Q: What does PBEsol give for the (100) surface of GaAl4N5 (I-4) (7.0 Å film)?
A: The EA is 5.3 eV.

Task: estimate the r2SCAN result for NiAlS₂(110) surface (I4̄2d, No. 122) (7.3 Å thick film).
Answer: EA 4.9 eV

Task: estimate the PBEsol result for AgTlI₂(100) surface (I4/mcm, No. 140) (4.1 Å thick film).
Answer: EA 3.6 eV

Task: estimate the HSEsol result for the (010) surface of Bi3SeS3 (P21/m) (7.7 Å film).
Answer: EA 4.0 eV

Task: estimate the r2SCAN result for SnO₂(100) surface (Pnma, No. 62) (9.2 Å thick film).
Answer: EA 6.4 eV
Experimentally, SnO2 (phase not stated) has an electron affinity of 4.3 eV (conduction band minimum relative to vacuum).

Q: What does r2SCAN give for BaCuBSe₃(001) surface (C2/m, No. 12) (21.2 Å thick film)?
A: The EA is 3.4 eV.

Q: What does AM05 give for RbFeMo₂O₈(101̄0) surface (P3̄, No. 147) (14.8 Å thick film) (remark: not the ground state)?
A: The EA is 5.0 eV.

Q: What does r2SCAN give for CuPt-ordered InP₀.₅As₀.₅(112̄0) surface (R3m, No. 160) (8.5 Å thick film)?
A: The EA is 3.9 eV.

Task: estimate the PBEsol result for CsPbAs(010) surface (R3m, No. 160) (10.9 Å thick film).
Answer: EA 2.6 eV

Q: What does HSE06 give for InSb₃Se₆(010) surface (P2₁/m, No. 11) (6.1 Å thick film) (remark: doubtful)?
A: The EA is 4.3 eV.

Task: estimate the PBEsol result for ordered GaP₀.₆As₀.₄(100) surface (Imm2, No. 44) (3.9 Å thick film).
Answer: EA 3.7 eV

Q: What does HISS give for a slab model of the (100) surface of YInGaN₃ (approximately 11 Å thick, indexed in the ordered unit cell, with Sb on the outermost N sites)?
A: The EA is 3.9 eV.

Task: estimate the r²SCAN+D3(BJ) result for Mg₂Zn₃S₄Se(100) surface (I4̄m2, No. 119) (7.8 Å thick film).
Answer: EA 3.3 eV

Q: What does r2SCAN give for a slab model of the (100) surface of InAlO₃ (roughly 10 angstroms thick, using the ordered phase's crystallographic axes)?
A: The EA is 4.7 eV.

Task: estimate the r²SCAN+rVV10 result for a sheet of CaTlI3 (P21/m) (2 layers).
Answer: EA 2.6 eV

Task: estimate the HSE06 result for ordered In₀.₅Al₀.₅N(010) surface (Pna2₁, No. 33) (16.6 Å thick film).
Answer: EA 3.7 eV